Calculated properties

According to r²SCAN+U, triclinic Mn<sub>12</sub>O<sub>5</sub>F<sub>19</sub> (No. 1) has a ΔE<sub>f</sub> of -2.67 eV atom⁻¹.